We ran revPBE on Au (Im-3m) and found that its N(E) within ~0.2 eV of EF is 0.295 states/eV per atom and its avg. Fermi velocity vF is 13.66 10⁵ m/s.
When Pd₄AuAgSn₄ (Pm, monoclinic) is calculated with MACE-MPA-0 (machine-learned potential), the V/N is 20.1 Å3/atom.